Calculated properties

| Crystal | System | Method | Remark | Initial-state Mg 2p core-level binding-energy shift relative to the perfect crystal, averaged over 3 atoms 2.4 Å from the defect center [eV] | Initial-state Mg 2p core-level binding-energy shift relative to the perfect crystal, averaged over 5 atoms 3.1 Å from the defect center [eV] | Initial-state Mg 2p core-level binding-energy shift relative to the perfect crystal, averaged over 2 atoms 3.9 Å from the defect center [eV] |
|---|---|---|---|---|---|---|
| MgO | substitutional B on the Mg site (B_Mg), net charge +1 e | r2SCAN | such values missed their lab check, which had only other elements; the frozen core may make Mg's shifts 10 to 20% too large | 0.79 | 0.42 | 0.72 |